Task: estimate the DFT-PBEsol result for MgK2SiSe4 (I-42m).
Answer: wavenumber of the lowest-lying optical phonon at the Brillouin zone centre (negative if imaginary) 41.45 cm-1

Task: estimate the DFT (r2SCAN) result for LaFe3O4 (Pm-3n).
Answer: cell volume per atom 12.2 Å³ per atom

Q: What does CAM-B3LYP give for HfZr<sub>2</sub>Pt<sub>4</sub>Bi<sub>4</sub> (Fmm2)?
A: The calculated band-gap energy is 2.70 eV.

Task: estimate the PET-OMat-S (machine-learned potential) result for TaMoIr2Co4 (Cmmm) (+1.5% uniaxial strain along [001], other dimensions held).
Answer: strain energy E<sub>s</sub> 3.493 meV per atom and uniaxial stress (tension positive) 5.685 GPa

Q: What does PET-OMAD-S+D3(BJ) (machine-learned potential) give for CS<sub>2</sub> (carbon disulfide) (P4<sub>2</sub>/mnm) (at p = 0.5 GPa)?
A: The cell volume per atom is 22.4 Å³ per atom.

Task: estimate the DFT (r2SCAN) result for Ti<sub>3</sub>Ru<sub>2</sub>Ir (I4/mmm) ((001) biaxial strain, ε = +1.2%).
Answer: cell volume per atom 14.8 Å³ per atom

Task: estimate the DFT-PBEsol result for Mg2LiAlSe4 (I-42m).
Answer: E<sub>form</sub> -1.13 eV/atom

Q: What does r2SCANh give for ordered In<sub>0.75</sub>Ga<sub>0.25</sub>Sb (I-42m)?
A: The calculated band-gap energy is 0.40 eV.

Task: estimate the r2SCAN+D3(BJ) result for ordered Hf<sub>0.5</sub>Ti<sub>0.5</sub>Br<sub>3</sub> (P-31m) ((11-20) biaxial strain, ε = +4.5%).
Answer: average of the two in-plane principal stresses (tension taken as positive) 0.282 GPa

Q: What does r2SCAN+D3(BJ) give for CFN (I4mm) (at p = 4 GPa)?
A: The cell volume per atom is 12.8 Å³ per atom.

Task: estimate the DFT (r2SCAN) result for Ta<sub>2</sub>Zn (Fmmm) (+2% [010] uniaxial strain, lateral dimensions fixed).
Answer: density of electronic states g(E) within roughly 0.2 eV on either side of the Fermi level 0.698 states/eV per atom, average v<sub>F</sub> 4.593 10⁵ m/s, strain energy E<sub>s</sub> 5.749 meV per atom and uniaxial stress (tension positive) 5.328 GPa

Q: What does DFT-PBEsol give for BeSn<sub>2</sub>ZnTe<sub>4</sub> (C2/m) ((001) biaxial strain, ε = -1%)?
A: The cell parameter a is 14.16 angstrom, the b-axis lattice constant is 4.059 angstrom, the c-axis lattice parameter is 7.113 angstrom, the D<sub>calc</sub> is 6.785 g/cc, the mean NN distance is 2.813 angstrom and the min. Be–1NN distance is 2.700 angstrom.

Task: estimate the DFT (LDA) result for In<sub>4</sub>NP<sub>2</sub>Sb (P3m1) (P3m1-type order, 30% pairs of dissimilar atoms) (remark: doubtful: it includes the strain energy of another functional's geometry).
Answer: total energy minus that of the P3m1 configuration in which 40% of pairs are unlike 1.351 meV per atom

Q: What does HSE06+BSE give for ferroelectric lithium niobate (R3c) ([0001]–[11-20] shear strain: +4.5%)?
A: The binding energy E<sub>bind</sub> of the lowest momentum-direct exciton is 0.581 eV and the n(589 nm) with excitonic effects is 2.349.
When unstrained LiNbO3 (R3c) is measured, the refractive index is 2.15 (at 1300 nm).

Task: estimate the r2SCAN+D3(BJ) result for NbMo<sub>3</sub>S<sub>7</sub>Se (Cm).
Answer: E<sub>form</sub> -1.08 eV/atom

Task: estimate the PET-MAD-S 1.6+D3(BJ) (machine-learned potential) result for C<sub>14</sub>H<sub>12</sub>F<sub>4</sub>Br<sub>2</sub>N<sub>2</sub> (P2<sub>1</sub>/c) (remark: without LO-TO splitting).
Answer: highest Γ-point phonon frequency 3165 cm-1